PET-OMat-S+D3(BJ) (machine-learned potential) predicts that Cs2CeCl6 (Fm-3m) has a Hill shear modulus of 3.80 GPa, a modulus of elasticity (Hill average) of 10.22 GPa, a stiffness matrix element C11 of 14.19 GPa, a stiffness matrix element C12 of 9.36 GPa, a stiffness matrix element C44 of 5.15 GPa and a νH of 0.345.